DFT results

r2SCAN meta-GGA gives Mo3Rh4 (Cmcm) a K0 of 289 GPa.